Computed values

When MgNb₂O₄ (Pbcm) (partner: Pd(001)) is calculated with r2SCAN+rVV10, the work of adhesion to Pd(001) (r2SCAN+rVV10) is 1.60 J m⁻², the r2SCAN+rVV10 wetting ratio with Pd(001) is 0.38 and the Pd(001) interface energy σ_int from r2SCAN+rVV10 is 2.22 J m⁻².
We ran r2SCAN+rVV10 on CaCo₂O₄ (P2₁/m) (partner: Pd(001)) and found that its work of adhesion to Pd(001) (r2SCAN+rVV10) is 1.70 J m⁻², its r2SCAN+rVV10 wetting ratio with Pd(001) is 0.41 and its Pd(001) interface energy σ_int from r2SCAN+rVV10 is 1.98 J m⁻².